First-principles data

monoclinic AgTiP2S6 (space group C2, No. 5) was studied in r²SCAN+rVV10, where its density ρ equals 3.24 g/cm³, its decomposition energy (negative if stable) equals 21 meV per atom and its atomisation energy per atom equals 3.98 eV/atom.
Within r2SCAN, Ni5Pt3 (space group P2/m) is found to have a density ρ of 14.46 g/cm³, a decomposition energy (negative if stable) of 14 meV per atom, an atomisation energy per atom of 5.14 eV/atom and an electronic DOS g(EF) of 0.85 per eV per atom.
Within r2SCAN, monoclinic K2TiO2(O2) (space group C2/c, No. 15) is found to have a density ρ of 3.05 g/cm³, a decomposition energy (negative if stable) of 19 meV per atom and an atomisation energy per atom of 4.80 eV/atom.
Within r²SCAN+rVV10, triclinic CuAl5Te4S4 (space group P1, No. 1) is found to have a density ρ of 3.96 g/cm³, a decomposition energy (negative if stable) of 76 meV per atom and an atomisation energy per atom of 3.99 eV/atom.
Within r2SCAN, trigonal Pd2PtAl6 (space group P-3m1, No. 164) is found to have a density ρ of 6.14 g/cm³, a decomposition energy (negative if stable) of 30 meV per atom, an atomisation energy per atom of 4.68 eV/atom and an electronic DOS g(EF) of 0.37 per eV per atom.
Within r2SCAN, NaPt4Si4 (space group I422) (no spin) is found to have a density ρ of 9.40 g/cm³, an atomisation energy per atom of 5.27 eV/atom and an electronic DOS g(EF) of 0.334 per eV per atom.
ErRu2H5 (space group Cmmm) was studied in r2SCAN, where its density ρ equals 8.73 g/cm³, its decomposition energy (negative if stable) equals 187 meV per atom and its electronic DOS g(EF) equals 0.32 per eV per atom.
Within r2SCAN, orthorhombic Mo3GaSi5 (space group Fmm2, No. 42) is found to have a density ρ of 6.73 g/cm³, a decomposition energy (negative if stable) of 41 meV per atom, an atomisation energy per atom of 5.17 eV/atom and an electronic DOS g(EF) of 0.36 per eV per atom.
Within r2SCAN, orthorhombic Nb3WIr2Pt6 (space group Pmm2, No. 25) is found to have a density ρ of 18.04 g/cm³ and an electronic DOS g(EF) of 0.519 per eV per atom.
cubic UPt4Au (space group F-43m, No. 216) was studied in r2SCAN, where its density ρ equals 18.83 g/cm³, its decomposition energy (negative if stable) equals -75 meV per atom, its atomisation energy per atom equals 5.95 eV/atom and its electronic DOS g(EF) equals 0.52 per eV per atom.
Within r2SCAN, NiCu17Ge2 (space group Pmm2) is found to have a density ρ of 9.09 g/cm³, a decomposition energy (negative if stable) of 35 meV per atom, an atomisation energy per atom of 3.92 eV/atom and an electronic DOS g(EF) of 0.32 per eV per atom.
Within r²SCAN+U+rVV10, monoclinic MgV2F12 (space group P2_1, No. 4) is found to have a density ρ of 3.26 g/cm³ and a decomposition energy (negative if stable) of -23 meV per atom.
trigonal PdCu3Ga2 (space group P-3m1, No. 164) was studied in r2SCAN, where its density ρ equals 9.28 g/cm³, its decomposition energy (negative if stable) equals 43 meV per atom, its atomisation energy per atom equals 3.82 eV/atom and its electronic DOS g(EF) equals 0.23 per eV per atom.
Within r2SCAN, tetragonal Ta5Si8 (space group I4/mcm, No. 140) is found to have a density ρ of 9.68 g/cm³, a decomposition energy (negative if stable) of 297 meV per atom, an atomisation energy per atom of 6.13 eV/atom and an electronic DOS g(EF) of 0.38 per eV per atom.
cubic ordered SnTe0.25Se0.75 (space group P2_13, No. 198) was studied in r²SCAN+rVV10, where its density ρ equals 5.96 g/cm³, its decomposition energy (negative if stable) equals 34 meV per atom and its atomisation energy per atom equals 3.45 eV/atom.
tetragonal LiNd2I3 (space group I4/mmm, No. 139) was studied in r2SCAN, where its density ρ equals 5.51 g/cm³ and its decomposition energy (negative if stable) equals 89 meV per atom.
NaSc4N3 (space group R-3m) was studied in r2SCAN, where its density ρ equals 3.26 g/cm³, its decomposition energy (negative if stable) equals 84 meV per atom, its atomisation energy per atom equals 5.51 eV/atom and its electronic DOS g(EF) equals 0.25 per eV per atom.
Within r²SCAN+U, triclinic ordered Sr2FeW0.2Mo0.8O6 (space group P-1, No. 2) is found to have a density ρ of 5.91 g/cm³ and a decomposition energy (negative if stable) of 2 meV per atom.
Within r2SCAN, monoclinic Cu2VI5 (space group Cm, No. 8) is found to have a density ρ of 5.27 g/cm³, a decomposition energy (negative if stable) of 19 meV per atom, an atomisation energy per atom of 2.80 eV/atom and an electronic DOS g(EF) of 0.62 per eV per atom.
Within r²SCAN+rVV10, rhombohedral CsPa3O8 (space group R-3m, No. 166) is found to have a density ρ of 8.50 g/cm³ and an atomisation energy per atom of 7.32 eV/atom.
Within r²SCAN+rVV10, monoclinic MoTe5O18 (space group P2_1, No. 4) is found to have a density ρ of 5.92 g/cm³, a decomposition energy (negative if stable) of 20 meV per atom and an atomisation energy per atom of 4.07 eV/atom.
Within r²SCAN+rVV10, Se2S7 (space group C2) is found to have a density ρ of 2.37 g/cm³ and an atomisation energy per atom of 2.96 eV/atom.
tetragonal ScW2Mo (space group P4/nmm, No. 129) was studied in r2SCAN, where its density ρ equals 11.83 g/cm³, its decomposition energy (negative if stable) equals 32 meV per atom, its atomisation energy per atom equals 6.37 eV/atom and its electronic DOS g(EF) equals 0.64 per eV per atom.
Within r2SCAN, monoclinic CsSc2Zr2N5 (space group P2_1/m, No. 11) is found to have a density ρ of 5.08 g/cm³, a decomposition energy (negative if stable) of 34 meV per atom and an atomisation energy per atom of 6.11 eV/atom.
cubic HgIr2S4 (space group Fd-3m, No. 227) was studied in r²SCAN+rVV10, where its density ρ equals 8.92 g/cm³, its decomposition energy (negative if stable) equals 10 meV per atom and its atomisation energy per atom equals 4.50 eV/atom.
orthorhombic Hf2O2N (space group Immm, No. 71) was studied in r²SCAN+D4, where its density ρ equals 10.30 g/cm³ and its electronic DOS g(EF) equals 0.163 per eV per atom.
Within r2SCAN, rhombohedral BaGdO2 (space group R-3m, No. 166) is found to have a density ρ of 7.81 g/cm³, a decomposition energy (negative if stable) of 90 meV per atom, an atomisation energy per atom of 5.89 eV/atom and an electronic DOS g(EF) of 0.30 per eV per atom.
Experimentally, WTe2 (Pmn21) has a density of 9.43 g/cm³. Within r²SCAN+rVV10, orthorhombic tungsten telluride is found to have a density ρ of 9.23 g/cm³, a decomposition energy (negative if stable) of -72 meV per atom, an atomisation energy per atom of 4.58 eV/atom and an electronic DOS g(EF) of 0.13 per eV per atom.
triclinic Zn2Sc3In5Sn2O18 (space group P-1, No. 2) was studied in r2SCAN, where its density ρ equals 6.03 g/cm³, its decomposition energy (negative if stable) equals 58 meV per atom and its atomisation energy per atom equals 5.09 eV/atom.
trigonal Th5Be4Ga2Si5 (space group P3m1, No. 156) was studied in r2SCAN, where its density ρ equals 7.74 g/cm³, its atomisation energy per atom equals 5.22 eV/atom and its electronic DOS g(EF) equals 0.268 per eV per atom.
Within r²SCAN+rVV10, monoclinic Tb4As2Se3 (space group Cm, No. 8) is found to have a density ρ of 6.93 g/cm³ and a decomposition energy (negative if stable) of 39 meV per atom.
tetragonal Cu17Au5Tl2 (space group I4/mmm, No. 139) was studied in r2SCAN, where its density ρ equals 11.83 g/cm³, its atomisation energy per atom equals 3.63 eV/atom and its electronic DOS g(EF) equals 0.266 per eV per atom.